First-principles data

According to PET-OMAD-S (machine-learned potential), AsB4Mo10P (No. 97) (-1% strain applied along the [100] axis) has an atomic volume of 12.4 A^3/atom.